DFT results

crystal, space group, theory, remark, highest Γ-point phonon frequency [cm^-1]
Nb₂VRu₃Si₃, Amm2, SevenNet-0 (machine-learned potential), without LO-TO splitting, 438
Hg₂Zn₂S₃Te, P3m1, Stillinger-Weber (force field), without LO-TO splitting, 444